First-principles data

We ran r²SCAN on the tantalum chromium aluminum carbide TaCrAlC [P63mc] and found that its states at Fermi level with spin-orbit coupling is 0.34 per eV per atom and its cohesive energy with spin-orbit coupling is 5.86 eV/atom.
When RbPaGeO5 [C2/c] is calculated with r²SCAN, the electron density of states mass is 33 m_e, the effective density of conduction states at 300 K is 4.7e+21 per cm³, the distance to the next conduction band is 0.00 eV, the hole mass is 2.7 m_e, the hole density of states mass is 8.3 m_e and the effective density of valence states at 300 K is 5.9e+20 per cm³.
When C6H4N4O2Zn [P212121] is calculated with r2SCAN+rVV10, the hole mass (along a) is 8.2 m_e, the hole mass (along b) is 12 m_e and the hole mass (along c) is 12 m_e.
We ran r²SCAN on intermetallic IrZn13 [C2/m] and found that its electrons per atom (filled shells, Ir 5d) is 8.6, its band centre from the Fermi level (filled shells, Ir 5d) is -3.36 eV, its electrons per atom (filled shells, Zn 3d) is 10 and its band centre from the Fermi level (filled shells, Zn 3d) is -7.98 eV.
When InGa3Sn2 [Cmmm] is calculated with r²SCAN, the calculated band gap is 0.00 eV.
When triclinic bikitaite (Li2Al2Si4O11(OH)2·H2O) is calculated with r²SCAN, the mean Bader charge (Li) is 0.90 e, the mean Bader charge (Al) is 2.58 e, the mean Bader charge (H) is 0.62 e, the mean Bader charge (Si) is 3.34 e and the mean Bader charge (O) is -1.63 e.
When the 237Np Mössbauer parameters of francium neptunium telluride FrNpTe2 [P63/mmc] is calculated with r2SCAN+rVV10, the isomer shift against NpAl2 (Np) is 25 mm/s.
We ran r²SCAN on intermetallic NbAuIn2 [P4/mmm] and found that its reflectance (450 nm) is 46 %, its reflectance (550 nm) is 46 %, its reflectance (633 nm) is 45 % and its reflectance (650 nm) is 45 %.